Calculated properties

* Nb2NiSi2 [Immm, No. 71]: linear response in r2SCAN electron-phonon coupling constant λ 0.17
* HoCd2 [P6/mmm, No. 191]: linear response in PBEsol electron-phonon coupling constant λ 0.47